orthorhombic Ni2GeSi (space group No. 26), -0.5% (010) biaxial strain | r2SCAN | density of states within about 0.2 eV of the Fermi level 0.260 states/eV per atom
Pt3NiGeSi3 (space group Pm), +3% uniaxial strain along [001], other dimensions held | r2SCAN | density of states within about 0.2 eV of the Fermi level 0.297 states/eV per atom | energy relative to the unstrained cell 10.46 meV/atom | uniaxial stress, positive in tension 7.283 GPa
monoclinic Os-Fe-Ni compound OsFeNi6 (space group No. 12), +3% (001) biaxial strain | MACE-MPA-0 (machine-learned potential) | energy relative to the unstrained cell 21.93 meV/atom | mean in-plane stress, positive in tension 9.370 GPa
hexagonal tungsten selenide (WSe3) (space group No. 191) | PET-MAD-S 1.6 (machine-learned potential) | shear modulus (Hill average) 25.22 GPa | Young's modulus (Hill average) 67.62 GPa | elastic constant C11 138.0 GPa | elastic constant C12 41.56 GPa | elastic constant C13 24.31 GPa | elastic constant C33 180.6 GPa
orthorhombic zirconium tantalum germanide (ZrTaGe2) (space group No. 47) | r2SCAN | density of states within about 0.2 eV of the Fermi level 0.483 states/eV per atom
tetragonal barium niobium tin oxide (Ba2NbSnO6) (space group No. 123), -0.8% (110) biaxial strain | PBE (remark: doubtful) | density of states within about 0.2 eV of the Fermi level 0.151 states/eV per atom
C5Si (space group P3m1), -1.5% biaxial strain in the (0001) plane | PET-OMat-S (machine-learned potential) | volume 7.1 Å³ per atom
Pb2BiTaO6 (space group P4/mmm) | MACE-MPA-0 (machine-learned potential) (remark: without LO-TO splitting) | highest zone-center phonon frequency 759 cm⁻¹